Calculated properties

[LC-ωPBE-D3(BJ)/SMD//B3LYP-D4] oxidation of SiH3-H at its Si-H bond by HCl-containing aqueous H2O2, 3 further explicit waters, etchant at 1 mol/L, its parts already together, one-step oxidation (remark: this method missed its lab check): Gibbs energy barrier at 25 °C (largest rise from the reactants or any minimum reached first) = 166.2 kJ/mol, log10 of the Eyring rate per bond in s⁻¹ (25 °C, 1 mol/L of preassociated etchant) = -16.3
[ωB97M-V/SMD//B3LYP-D4] the aqueous cleavage of the Si-O bond of SiF3-OGa(OH)2(H2O) (a cluster model of a silicate of Ga) by acid hydrolysis with H3O⁺, 3 further explicit waters, etchant at 1 mol/L, associative path (remark: this method missed its lab check; the metal has fewer neighbors than in many solids, so may react far more easily than its film; the metal may hold too few waters; forms with a further bridge, which can be much lower, were left out): Gibbs energy barrier at 25 °C (largest rise from the reactants or any minimum reached first) = 34.5 kJ/mol, log10 of the Eyring rate per bond in s⁻¹ (25 °C, 1 mol/L of etchant) = 6.8
[LC-ωPBE-D3(BJ)/SMD//B3LYP-D4] Si-N cleavage by F⁻(aq) + NH4⁺(aq) in Si(OH)3-NH2 (SiN cluster model), 3 further explicit waters, etchant at 1 mol/L, its parts already together, a second alternative to the lowest path found, associative path (remark: this method missed its lab check; ωB97M-V's Si-N barriers are far below those from measured etch rates): Gibbs energy barrier at 25 °C (largest rise from the reactants or any minimum reached first) = 44.5 kJ/mol
[ωB97M-V/SMD//B3LYP-D4] aqueous cleavage of the Si-N bond of Si(SiH3)3-NHSiH3 (a cluster model of silicon-rich nitride) by water, 3 further explicit waters, in pure water, an alternative to the lowest path found, direct path with no adduct (remark: this method missed its lab check; ωB97M-V's Si-N barriers are far below those from measured etch rates): Gibbs energy barrier at 25 °C (largest rise from the reactants or any minimum reached first) = 103.8 kJ/mol
[r²SCAN-D4/SMD//B3LYP-D4] rupture of the silicon–carbon bond of the low-k organosilicate model compound Si(OSiH3)2(OH)-CH3 by the NH2O⁻ anion in an aqueous medium, 3 further explicit waters, etchant at 1 mol/L, a second alternative to the lowest path found, associative path (remark: this method missed its lab check): Gibbs energy barrier at 25 °C (largest rise from the reactants or any minimum reached first) = 142.9 kJ/mol
[ωB97M-V/SMD//B3LYP-D4] aqueous AlCl2(H2O)-NHAl(OH)2(H2O) + H3PO4 reaction (Al–N cleavage, AlN cluster model), 3 further explicit waters, etchant at 1 mol/L, a path on which the metal first binds the new group (remark: this method missed its lab check; the metal has fewer neighbors than in many solids, so may react far more easily than its film; the metal may hold too few waters; ωB97M-V's barriers on metals are below measured ones; forms with a further bridge, which can be much lower, were left out): Gibbs energy barrier at 25 °C (largest rise from the reactants or any minimum reached first) = 59.0 kJ/mol, log10 of the Eyring rate per bond in s⁻¹ (25 °C, 1 mol/L of etchant) = 2.5
[ωB97M-V/C-PCM//B3LYP-D4] the aqueous cleavage of the Si-Ge bond of Si(GeH3)(SiH3)(OH)-GeH3 (a cluster model of SiGe) by OH⁻, 3 further explicit waters, etchant at 1 mol/L, an alternative to the lowest path found, direct path with no adduct (remark: this method missed its lab check; ωB97M-V's barriers for Ge and SiGe are far above those from measured etch rates): Gibbs energy barrier at 25 °C (largest rise from the reactants or any minimum reached first) = 53.3 kJ/mol
[ωB97M-V/C-PCM//B3LYP-D4] hydrolytic cleavage of the Si-O bond in aqueous Si(CH3)2F-OSiH3 (a cluster representing a low-k OSG dielectric), 3 further explicit waters, in pure water, associative path (remark: this method missed its lab check): Gibbs energy barrier at 25 °C (largest rise from the reactants or any minimum reached first) = 104.4 kJ/mol, log10 of the Eyring rate per bond in s⁻¹ (25 °C, in pure water) = -5.5
[LC-ωPBE-D3(BJ)/SMD//B3LYP-D4] aqueous Si-Ge scission with OH⁻ as the etching species (SiF3-Ge(GeH3)3 cluster for SiGe), 3 further explicit waters, etchant at 1 mol/L, associative path (remark: this method missed its lab check; rough, as its top isn't a saddle; ωB97M-V's barriers for Ge and SiGe are far above those from measured etch rates): Gibbs energy barrier at 25 °C (largest rise from the reactants or any minimum reached first) = 49.5 kJ/mol, log10 of the Eyring rate per bond in s⁻¹ (25 °C, 1 mol/L of etchant) = 4.1
[ωB97M-V/SMD//B3LYP-D4] Si(OH)F2-OSi(OH)3 + OH⁻ + N(CH3)4⁺ reaction (aqueous, Si-O cleavage, SiO2 cluster model), 3 further explicit waters, etchant at 1 mol/L, its parts already together, associative path (remark: this method missed its lab check): Gibbs energy barrier at 25 °C (largest rise from the reactants or any minimum reached first) = 73.4 kJ/mol, log10 of the Eyring rate per bond in s⁻¹ (25 °C, 1 mol/L of preassociated etchant) = -0.1
[ωB97M-V/SMD//B3LYP-D4] Si–Si scission by NH2O⁻(aq) at SiHF-Si in a Si(100) cluster model (edge site, H-terminated Si10 cage), 3 further explicit waters, etchant at 1 mol/L, associative path (remark: this method missed its lab check; another path, with a much lower barrier, may be taken instead): Gibbs energy barrier at 25 °C (largest rise from the reactants or any minimum reached first) = 54.0 kJ/mol, log10 of the Eyring rate per bond in s⁻¹ (25 °C, 1 mol/L of etchant) = 3.3
[DLPNO-CCSD(T)/CBS//B3LYP-D4 plus ωB97M-V/SMD solvation] HF-induced Si–C bond scission in Si(OH)3–CH3 (low-k OSG cluster model) in water, 1 further explicit water, etchant at 1 mol/L, an alternative to the lowest path found, dissociative path (remark: this method missed its lab check; rough, as a constrained structure stands in for a saddle): Gibbs energy barrier at 25 °C (largest rise from the reactants or any minimum reached first) = 200.5 kJ/mol
[r²SCAN-D4/SMD//B3LYP-D4] aqueous-phase hydrolysis of the Ge-O linkage by water in the Ge(OH)3-OGe(OH)3 cluster representing GeO2, no further explicit waters, etchant at 1 mol/L, an alternative to the lowest path found, associative path (remark: this method missed its lab check): Gibbs energy barrier at 25 °C (largest rise from the reactants or any minimum reached first) = 96.9 kJ/mol
[r²SCAN-D4/SMD//B3LYP-D4] aqueous-phase hydrolysis of the Mo-O linkage by water in the MoO2(OH)-OMoO2OH cluster representing MoO3, no further explicit waters, etchant at 1 mol/L, hydrolysis (remark: this method missed its lab check; the metal has fewer neighbors than in many solids, so may react far more easily than its film; the metal may hold too few waters; ωB97M-V's barriers on metals are below measured ones; forms with a further bridge, which can be much lower, were left out): Gibbs energy barrier at 25 °C (largest rise from the reactants or any minimum reached first) = 31.4 kJ/mol, log10 of the Eyring rate per bond in s⁻¹ (25 °C, in pure water) = 7.3
[LC-ωPBE-D3(BJ)/SMD//B3LYP-D4] aqueous cleavage of the Ge-Ge bond of GeH2-Ge on an edge of a ten-atom cage cut from germanium and capped with H, as on a (100) face (a cluster model of germanium) by HF2⁻, 3 further explicit waters, etchant at 1 mol/L, direct path with no adduct (remark: this method missed its lab check; rough, as its top isn't a saddle; ωB97M-V's barriers for Ge and SiGe are far above those from measured etch rates): Gibbs energy barrier at 25 °C (largest rise from the reactants or any minimum reached first) = 172.9 kJ/mol, log10 of the Eyring rate per bond in s⁻¹ (25 °C, 1 mol/L of etchant) = -17.5
[ωB97M-V/C-PCM//B3LYP-D4] aqueous oxidation of the Si-C bond in Si(OH)2F-CH2SiH3, a cluster model of SiC or SiCO, by H2SO5, 3 further explicit waters, etchant at 1 mol/L, its parts already together, multistep oxidation (remark: this method missed its lab check; probably too high, as this functional overestimates saddles with a long O-O bond): Gibbs energy barrier at 25 °C (largest rise from the reactants or any minimum reached first) = 147.5 kJ/mol, log10 of the Eyring rate per bond in s⁻¹ (25 °C, 1 mol/L of preassociated etchant) = -13.0